DFT results

Crystal	Space group	System	lab value	Functional	Result
K$_{2}$LiGaF$_{6}$	Fm-3m, No. 225	silver dopant on a potassium site ($\mathrm{Ag_{K}}$), 1 in 6	-	HSE06	lattice parameter along the a axis 7.976 Å; mean distance between the dopant and its 12 nearest neighbours 2.802 Å; atomic volume change ΔΩ/Ω$_{0}$ -1.060 %
Co$_{3}$Ni$_{3}$Cu	P6$_{3}$/m, No. 176	-	-	PBEsol	lattice parameter along the a axis 6.513 Å; unit-cell edge length c 4.014 Å
Ta$_{2}$Se	P4/nmm, No. 129	zirconium dopant on a tantalum site ($\mathrm{Zr_{Ta}}$) (14-fold site), 1 in 16	-	r²SCAN+D3(BJ)	lattice parameter along the a axis 3.374 Å; unit-cell edge length c 9.944 Å; mean distance between the dopant and its 14 nearest neighbours 3.051 Å; atomic volume change ΔΩ/Ω$_{0}$ 0.667 %
RuPS	P2$_{1}$/c, No. 14	-	density 6.04 g/cm³ (arsenopyrite type, 298 K, X-ray density)	HSE06	lattice parameter along the a axis 5.696 Å; unit-cell parameter b 5.743 Å; unit-cell edge length c 5.767 Å; density ρ 6.177 g/cm³; avg. NN distance r$_{NN}$ 2.236 Å; angle between the a and c axes of the conventional cell 110.7 degrees
MgLa2Pd3As4	C222	Ag substituting for Pd (4-fold site), 1 in 9	-	r2SCAN	lattice parameter along the a axis 6.252 Å; unit-cell parameter b 6.266 Å; unit-cell edge length c 10.52 Å; mean distance between the dopant and its 4 nearest neighbours 2.717 Å; atomic volume change ΔΩ/Ω$_{0}$ 1.330 %
TiCo$_{2}$Al	P4/mmm, No. 123	zirconium dopant on a titanium site ($\mathrm{Zr_{Ti}}$), 1 in 8	-	r2SCAN	lattice parameter along the a axis 4.123 Å; unit-cell edge length c 2.935 Å; mean distance between the dopant and its 8 nearest neighbours 2.583 Å; atomic volume change ΔΩ/Ω$_{0}$ 1.680 %
YAg$_{7}$Al$_{5}$	C2, No. 5	germanium dopant on an aluminum site ($\mathrm{Ge_{Al}}$) (next to 6 Ag and 4 Al), 1 in 10	-	r2SCAN	lattice parameter along the a axis 10.67 Å; unit-cell parameter b 9.160 Å; unit-cell edge length c 5.370 Å; mean distance between the dopant and its 10 nearest neighbours 2.869 Å; atomic volume change ΔΩ/Ω$_{0}$ 0.420 %
Mg$_{3}$ZnO$_{4}$	P4/nmm, No. 129	-	-	r2SCAN	lattice parameter along the a axis 2.987 Å; unit-cell edge length c 16.88 Å
HgZnSSe	P222$_{1}$, No. 17	antimony dopant on a mercury site ($\mathrm{Sb_{Hg}}$), 1 in 8	-	r2SCAN	lattice parameter along the a axis 5.709 Å; unit-cell parameter b 5.963 Å; unit-cell edge length c 5.730 Å; mean distance between the dopant and its 4 nearest neighbours 2.746 Å; atomic volume change ΔΩ/Ω$_{0}$ 0.685 %
MgCd$_{3}$Zn$_{2}$O$_{6}$	Pm, No. 6	copper dopant on a zinc site ($\mathrm{Cu_{Zn}}$) (site 1 of 2), 1 in 4	-	r2SCAN	lattice parameter along the a axis 5.792 Å; unit-cell parameter b 3.423 Å; unit-cell edge length c 8.418 Å; mean distance between the dopant and its 4 nearest neighbours 2.033 Å; atomic volume change ΔΩ/Ω$_{0}$ -0.086 %
gittinsite (CaZrSi$_{2}$O$_{7}$)	-	aluminum dopant on a silicon site ($\mathrm{Al_{Si}}$), 1 in 6	-	r2SCAN	lattice parameter along the a axis 6.831 Å; unit-cell parameter b 8.783 Å; unit-cell edge length c 4.739 Å; mean distance between the dopant and its 4 nearest neighbours 1.745 Å; atomic volume change ΔΩ/Ω$_{0}$ 1.614 %
wurtzite InN	P63mc	Cl substituting for N, 1 in 18	-	r2SCAN	lattice parameter along the a axis 3.590 Å; unit-cell edge length c 5.833 Å; mean distance between the dopant and its 4 nearest neighbours 2.649 Å; atomic volume change ΔΩ/Ω$_{0}$ 4.381 %